Calculated properties

Cu2CdSnTe3Se (space group Cm) was studied in r2SCAN+rVV10, where its bulk modulus B_0 equals 54 GPa.

When Mg2TiO4 (Fd-3m) is measured, the formation enthalpy is -2164 kJ/mol, or -3.2046 eV/atom (298 K). magnesium orthotitanate (space group Imma) was studied in HSE06, where its E_f equals -2.99 eV per atom.

YAlI6 (space group Fdd2) was studied in HSE06, where its calculated bandgap energy equals 2.90 eV.

Within r2SCAN, the (001) surface of CuRh2O4 (space group I41/amd) is found to have a work function φ of 4.73 eV.